Computed values

We ran r2SCAN on a Ga atom (bonded to 4 O; 3.81 Å from the defect) at an O vacancy (charge 0; the missing O was bonded to 2 Ga and 1 Zn; nearest metals Ga at 2.3 Å, Zn at 2.7 Å, Ga at 3.1 Å, Ga at 3.2 Å and Zn at 3.5 Å) in amorphous InGaZnO4 (remark: such values missed their lab check; a learned potential made the glass; includes a lasting rearrangement of the glass) and found that its quadrupole coupling C_Q of ⁷¹Ga is 11.3 MHz and its field-gradient asymmetry η is 0.70.